Simulation summary

AuBiOSe (space group P4/nmm) by SevenNet-l3i5 (machine-learned potential) => formation energy -0.5 eV per atom
rhombohedral In2Al3P5 (space group No. 160), +1.5% (10-10) biaxial strain by SevenNet-l3i5+D3(BJ) (machine-learned potential) => energy relative to the unstrained cell 4.293 meV/atom, mean in-plane stress, positive in tension 2.062 GPa
monoclinic B2ClBr5 (space group No. 6), at 2 GPa by HSE06+D3 => lattice constant a 6.154 Å, lattice constant b 6.462 Å, lattice constant c 6.180 Å, density 3.555 g/cm³, mean distance to the nearest neighbour 1.846 Å, shortest distance from B to its first shell of neighbours 1.724 Å
orthorhombic TaAl2O4 (space group No. 74) by r2SCAN => formation energy -2.5 eV per atom
hexagonal MgSc2SiO6 (space group No. 187) by r2SCAN => mean electron effective mass 0.66 electron masses
tetragonal AgCuMgSiSe4 (space group No. 82) by optPBE-vdW => volume 24 Å³ per atom
Ag2ScAlS2Te2 (space group C2) by r2SCAN => volume 27 Å³ per atom
rhombohedral In3S4 (space group No. 166) by vdW-DF-cx => formation energy -0.8 eV per atom
orthorhombic La4TiZrO10 (space group No. 38) by MACE-MPA-0 (machine-learned potential) (remark: without LO-TO splitting) => highest zone-center phonon frequency 666 cm⁻¹
Sr2CuPd3P4 (space group P-4m2) by HSE06 => theoretical band gap 0.0 eV
cubic Ru2NiAl (space group No. 225) by PET-OMat-S (machine-learned potential) => lowest optical phonon at the zone centre (negative if imaginary) 160.6 cm⁻¹
tetragonal Hf5Mn4Fe (space group No. 123) by PBEsol => density 12.85 g/cm³, mean distance to the nearest neighbour 2.694 Å, lattice constant a 3.112 Å, lattice constant c 15.58 Å, mean distance from the Fe site to its 8 nearest neighbours 2.691 Å